Zn2RuRe2P3 (space group P3m1)
functional: r²SCAN+rVV10
volume: 14.8 Å³ per atom

CoFe2Mn2 (space group I4/mmm)
functional: r²SCAN
volume: 12.4 Å³ per atom

Al4Sr3P2 (space group P-4m2), spin polarization neglected
functional: r²SCAN
volume: 25.5 Å³ per atom

CdPtBa (space group F-43m)
functional: r²SCAN+rVV10
volume: 29.8 Å³ per atom